DFT results

CuScLa2 (P4mm) by r²SCAN -> ħω_p 3.25 eV, root-mean-square Fermi velocity 3.11 ×10⁵ m/s, ρ0λ product 16.1 ×10⁻¹⁶ Ω m², smallest principal plasma frequency 1.37 eV, largest principal plasma frequency 3.86 eV, ρλ product along the best axis 11.9 ×10⁻¹⁶ Ω m²
Ga5RhU (P4/mmm) by r²SCAN -> ħω_p 3.27 eV, root-mean-square Fermi velocity 4.43 ×10⁵ m/s, ρ0λ product 21.6 ×10⁻¹⁶ Ω m², smallest principal plasma frequency 2.78 eV, largest principal plasma frequency 3.49 eV, ρλ product along the best axis 19.7 ×10⁻¹⁶ Ω m²
Ti3Fe2In (P4/mmm) by r²SCAN -> ħω_p 3.85 eV, root-mean-square Fermi velocity 4.06 ×10⁵ m/s, ρ0λ product 15.3 ×10⁻¹⁶ Ω m², smallest principal plasma frequency 3.16 eV, largest principal plasma frequency 4.15 eV, ρλ product along the best axis 13.3 ×10⁻¹⁶ Ω m²
La2Pd5Cu2In (P4/mbm) by r²SCAN -> ħω_p 2.91 eV, root-mean-square Fermi velocity 4.42 ×10⁵ m/s, ρ0λ product 28.4 ×10⁻¹⁶ Ω m², smallest principal plasma frequency 2.67 eV, largest principal plasma frequency 3.33 eV, ρλ product along the best axis 22.3 ×10⁻¹⁶ Ω m²